Computed values

Task: estimate the LDA result for polar o-Hf₀.₅Zr₀.₅O₂ with 12.5% of the cations replaced by Nd and 3.12% of the O sites left vacant as compensation (σ = 0, Hf₁₄Zr₁₄Nd₄O₆₂ SQS (one configuration), monodomain, direction 1 = longest axis, direction 3 = +P defined from the fluorite structure) (remark: not checked against measurements).
Answer: piezoelectric stress coefficient e33 -1.19 C/m2, piezoelectric stress coefficient e31 -0.12 C/m2, piezoelectric stress coefficient e32 -1.12 C/m2, piezoelectric stress coefficient e15 0.23 C/m2 and piezoelectric stress coefficient e24 0.86 C/m2

Task: estimate the GGA-PBEsol result for wurtzite GaN co-doped with Sr (25% of cation sites) and Hf (25% of cation sites) (zero external stress, random alloy modelled by one Ga₂₄Sr₁₂Hf₁₂N₄₈ SQS, no domain walls) (remark: not checked against measurements).
Answer: piezoelectric stress coefficient e33 1.63 C/m2, piezoelectric stress coefficient e31 -0.45 C/m2, piezoelectric stress coefficient e15 -0.28 C/m2 and e31,eff of a substrate-clamped thin film -1.43 C/m2

Task: estimate the r2SCAN+rVV10 result for lanthanum- and cerium-doped Pca2_1 Hf₀.₅Zr₀.₅O₂ with the two dopants on 6.25% and 3.12% of the cation sites respectively and 1.56% of the O sites vacant for charge compensation (σ = 0, Zr₁₅Hf₁₄La₂CeO₆₃ SQS (one configuration), monodomain, direction 1 = longest axis, direction 3 = +P defined from the fluorite structure) (remark: not checked against measurements).
Answer: piezoelectric stress coefficient e33 -1.52 C/m2, piezoelectric stress coefficient e31 -1.26 C/m2, piezoelectric stress coefficient e32 -1.53 C/m2, piezoelectric stress coefficient e15 -0.20 C/m2 and piezoelectric stress coefficient e24 0.66 C/m2

Q: What does r²SCAN give for BeO (wurtzite), Zn content 16.7% of cation sites (zero external stress, random alloy modelled by one Be₄₀Zn₈O₄₈ SQS, no domain walls) (remark: not checked against measurements)?
A: The piezoelectric stress coefficient e33 is 0.44 C/m2, the piezoelectric stress coefficient e31 is -0.26 C/m2, the piezoelectric stress coefficient e15 is -0.12 C/m2 and the e31,eff of a substrate-clamped thin film is -0.38 C/m2.

Q: What does r²SCAN give for polar o-HfO₂ with 6.25% of the cations replaced by La and 1.56% of the O sites left vacant as compensation ((111) film with ε_xx = ε_yy = +1% in the film plane, one quasirandom Hf₃₀La₂O₆₃ supercell, monodomain, index 1 for the long axis, index 3 for the polarization direction relative to fluorite) (remark: not checked against measurements)?
A: The piezoelectric stress coefficient e33 is -1.37 C/m2, the piezoelectric stress coefficient e31 is -2.51 C/m2, the piezoelectric stress coefficient e32 is -1.71 C/m2, the piezoelectric stress coefficient e15 is -0.49 C/m2 and the piezoelectric stress coefficient e24 is 0.53 C/m2.

Task: estimate the LDA result for Pca2₁ Hf₀.₅Zr₀.₅O₂ with Ge on 3.12% and Ti on 3.12% of the cation sites (σ = 0, Hf₁₅Zr₁₅GeTiO₆₄ SQS (one configuration), monodomain, direction 1 = longest axis, direction 3 = +P defined from the fluorite structure) (remark: not checked against measurements).
Answer: piezoelectric stress coefficient e33 -1.78 C/m2, piezoelectric stress coefficient e31 -1.81 C/m2, piezoelectric stress coefficient e32 -1.76 C/m2, piezoelectric stress coefficient e15 -0.31 C/m2 and piezoelectric stress coefficient e24 0.87 C/m2

Q: What does r2SCAN+rVV10 give for Pca2₁ HfO₂ with Ca on 6.25% and Mo on 6.25% of the cation sites (σ = 0, Hf₂₈Ca₂Mo₂O₆₄ SQS (one configuration), monodomain, direction 1 = longest axis, direction 3 = +P defined from the fluorite structure) (remark: not checked against measurements)?
A: The piezoelectric stress coefficient e33 is -1.57 C/m2, the piezoelectric stress coefficient e31 is -2.17 C/m2, the piezoelectric stress coefficient e32 is -1.67 C/m2, the piezoelectric stress coefficient e15 is -0.28 C/m2 and the piezoelectric stress coefficient e24 is 0.72 C/m2.

Q: What does HSE give for Ca-substituted wurtzite AlN, 6.25% on cation sites, with 2.08% of N sites vacant to compensate (zero external stress, random alloy modelled by one Al₄₅Ca₃N₄₇ SQS, no domain walls) (remark: not checked against measurements)?
A: The piezoelectric stress coefficient e33 is 2.25 C/m2, the piezoelectric stress coefficient e31 is -0.30 C/m2, the piezoelectric stress coefficient e15 is -0.33 C/m2 and the e31,eff of a substrate-clamped thin film is -1.00 C/m2.

Task: estimate the LDA result for orthorhombic Pca2₁ ZrO₂ ((111) film with ε_xx = ε_yy = +3% in the film plane, monodomain, index 1 for the long axis, index 3 for the polarization direction relative to fluorite) (remark: not checked against measurements).
Answer: piezoelectric stress coefficient e33 -1.86 C/m2, piezoelectric stress coefficient e31 -2.38 C/m2, piezoelectric stress coefficient e32 -2.21 C/m2, piezoelectric stress coefficient e15 -0.33 C/m2 and piezoelectric stress coefficient e24 0.93 C/m2

Q: What does GGA-PBEsol give for AlN (wurtzite), Fe content 4.17% of cation sites (zero external stress, random alloy modelled by one Al₄₆Fe₂N₄₈ SQS, no domain walls) (remark: not checked against measurements)?
A: The piezoelectric stress coefficient e33 is 1.55 C/m2, the piezoelectric stress coefficient e31 is -0.62 C/m2, the piezoelectric stress coefficient e15 is -0.32 C/m2 and the e31,eff of a substrate-clamped thin film is -1.11 C/m2.

Task: estimate the r²SCAN result for polar o-HfO₂ with 9.38% of the cations replaced by Pb and 4.69% of the O sites left vacant as compensation (σ = 0, Hf₂₉Pb₃O₆₁ SQS (one configuration), monodomain, direction 1 = longest axis, direction 3 = +P defined from the fluorite structure) (remark: not checked against measurements).
Answer: piezoelectric stress coefficient e33 -1.42 C/m2, piezoelectric stress coefficient e31 -2.23 C/m2, piezoelectric stress coefficient e32 -2.02 C/m2, piezoelectric stress coefficient e15 -0.42 C/m2 and piezoelectric stress coefficient e24 0.44 C/m2

Q: What does r2SCAN+rVV10 give for polar o-ZrO₂ with 6.25% of the cations replaced by Gd and 1.56% of the O sites left vacant as compensation ((001) film with ε_xx = ε_yy = +2% in the film plane, one quasirandom Zr₃₀Gd₂O₆₃ supercell, monodomain, index 1 for the long axis, index 3 for the polarization direction relative to fluorite) (remark: not checked against measurements)?
A: The piezoelectric stress coefficient e33 is -1.90 C/m2, the piezoelectric stress coefficient e31 is -2.32 C/m2, the piezoelectric stress coefficient e32 is -1.92 C/m2, the piezoelectric stress coefficient e15 is -0.34 C/m2 and the piezoelectric stress coefficient e24 is 0.67 C/m2.

Task: estimate the r2SCAN+rVV10 result for hexagonal wurtzite AlN with a cation-site Mg fraction of 8.33% and an anion-site O fraction of 8.33% (zero external stress, random alloy modelled by one Al₄₄Mg₄N₄₄O₄ SQS, no domain walls) (remark: not checked against measurements).
Answer: piezoelectric stress coefficient e33 1.60 C/m2, piezoelectric stress coefficient e31 -0.63 C/m2, piezoelectric stress coefficient e15 -0.33 C/m2 and e31,eff of a substrate-clamped thin film -1.13 C/m2

Task: estimate the HSE result for wurtzite AlN with Ca on 4.17% of the cation sites and Ti on 4.17% of the cation sites (stress-free, one quasi-random Al44Ca2Ti2N48 cell, single domain) (remark: not checked against measurements).
Answer: piezoelectric stress coefficient e33 1.63 C/m2, piezoelectric stress coefficient e31 -0.58 C/m2, piezoelectric stress coefficient e15 -0.31 C/m2 and e31,eff of a substrate-clamped thin film -1.15 C/m2

Q: What does r2SCAN+rVV10 give for polar o-HfO₂ with 6.25% of the cations replaced by In and 1.56% of the O sites left vacant as compensation ((001) film with ε_xx = ε_yy = +2% in the film plane, one quasirandom Hf₃₀In₂O₆₃ supercell, monodomain, index 1 for the long axis, index 3 for the polarization direction relative to fluorite) (remark: not checked against measurements)?
A: The piezoelectric stress coefficient e33 is -1.79 C/m2, the piezoelectric stress coefficient e31 is -2.63 C/m2, the piezoelectric stress coefficient e32 is -1.54 C/m2, the piezoelectric stress coefficient e15 is -0.44 C/m2 and the piezoelectric stress coefficient e24 is 0.44 C/m2.

Task: estimate the HSE result for wurtzite Ga0.75Sc0.25N with Gd on 16.7% of the cation sites (stress-free, one quasi-random Ga28Sc12Gd8N48 cell, single domain) (remark: not checked against measurements).
Answer: piezoelectric stress coefficient e33 2.02 C/m2, piezoelectric stress coefficient e31 -0.55 C/m2, piezoelectric stress coefficient e15 -0.26 C/m2 and e31,eff of a substrate-clamped thin film -1.75 C/m2

Task: estimate the r2SCAN+rVV10 result for wurtzite AlN co-doped with Li (2.08% of cation sites) and Ti (4.17% of cation sites) (zero external stress, random alloy modelled by one Al₄₅Ti₂LiN₄₈ SQS, no domain walls) (remark: not checked against measurements).
Answer: piezoelectric stress coefficient e33 1.62 C/m2, piezoelectric stress coefficient e31 -0.59 C/m2, piezoelectric stress coefficient e15 -0.29 C/m2 and e31,eff of a substrate-clamped thin film -1.11 C/m2

Task: estimate the r²SCAN result for Pca2₁ HfO₂ with Ba on 6.25% and Mo on 6.25% of the cation sites (σ = 0, Hf₂₈Ba₂Mo₂O₆₄ SQS (one configuration), monodomain, direction 1 = longest axis, direction 3 = +P defined from the fluorite structure) (remark: not checked against measurements).
Answer: piezoelectric stress coefficient e33 -2.60 C/m2, piezoelectric stress coefficient e31 -4.17 C/m2, piezoelectric stress coefficient e32 -2.10 C/m2, piezoelectric stress coefficient e15 -0.57 C/m2 and piezoelectric stress coefficient e24 0.78 C/m2

Task: estimate the r2SCAN+rVV10 result for polar orthorhombic (Pca21) HfO2 with Ti on 12.5% of the cation sites ((001) film at 0% biaxial strain, one quasi-random Hf28Ti4O64 cell, single domain, axis 1 the long one and 3 along the polarization as counted from fluorite) (remark: not checked against measurements).
Answer: piezoelectric stress coefficient e33 -1.89 C/m2, piezoelectric stress coefficient e31 -3.06 C/m2, piezoelectric stress coefficient e32 -2.14 C/m2, piezoelectric stress coefficient e15 -0.51 C/m2 and piezoelectric stress coefficient e24 0.67 C/m2

Task: estimate the r2SCAN+rVV10 result for ferroelectric ZrO₂ (space group Pca2_1) with aluminum on 12.5% of the cation sites filling contiguous a-normal cation layers in succession and compensated by vacancies on 3.12% of the oxygen sites (σ = 0, Zr₂₈Al₄O₆₂ simulation cell, monodomain, direction 1 = longest axis, direction 3 = +P defined from the fluorite structure) (remark: not checked against measurements; the polar phase is strongly distorted).
Answer: piezoelectric stress coefficient e33 -1.51 C/m2, piezoelectric stress coefficient e31 0.12 C/m2, piezoelectric stress coefficient e32 -2.52 C/m2, piezoelectric stress coefficient e15 0.02 C/m2 and piezoelectric stress coefficient e24 1.11 C/m2

Task: estimate the r²SCAN result for AlN (wurtzite), In content 8.33% of cation sites (single-domain (0001) epitaxial film, -2% biaxial strain, alloy modeled by one Al₄₄In₄N₄₈ SQS) (remark: not checked against measurements).
Answer: piezoelectric stress coefficient e33 1.07 C/m2, piezoelectric stress coefficient e31 -0.69 C/m2, piezoelectric stress coefficient e15 -0.46 C/m2 and e31,eff of a substrate-clamped thin film -0.97 C/m2

Q: What does HSE give for polar o-HfO₂ with 9.38% of the cations replaced by Sr and 4.69% of the O sites left vacant as compensation (σ = 0, Hf₂₉Sr₃O₆₁ SQS (one configuration), monodomain, direction 1 = longest axis, direction 3 = +P defined from the fluorite structure) (remark: not checked against measurements; the polar phase is strongly distorted; functionals disagree widely)?
A: The piezoelectric stress coefficient e33 is -1.77 C/m2.

Task: estimate the r²SCAN result for AlN (wurtzite), B content 4.17% of cation sites (single-domain (0001) epitaxial film, +3% biaxial strain, alloy modeled by one Al₄₆B₂N₄₈ SQS) (remark: not checked against measurements).
Answer: piezoelectric stress coefficient e33 2.07 C/m2, piezoelectric stress coefficient e31 -0.39 C/m2, piezoelectric stress coefficient e15 -0.01 C/m2 and e31,eff of a substrate-clamped thin film -1.10 C/m2

Q: What does r2SCAN+rVV10 give for gadolinium- and gallium-doped Pca2_1 Hf₀.₅Zr₀.₅O₂ with the two dopants on 3.12% and 3.12% of the cation sites respectively and 1.56% of the O sites vacant for charge compensation (σ = 0, Hf₁₅Zr₁₅GdGaO₆₃ SQS (one configuration), monodomain, direction 1 = longest axis, direction 3 = +P defined from the fluorite structure) (remark: not checked against measurements)?
A: The piezoelectric stress coefficient e33 is -1.27 C/m2, the piezoelectric stress coefficient e31 is -1.21 C/m2, the piezoelectric stress coefficient e32 is -1.47 C/m2, the piezoelectric stress coefficient e15 is -0.12 C/m2 and the piezoelectric stress coefficient e24 is 0.78 C/m2.